DFT results

formula  space group  theory  calculated energy gap [eV]
cubic calcium hafnium oxide  Im-3  HSE06 hybrid DFT  6.0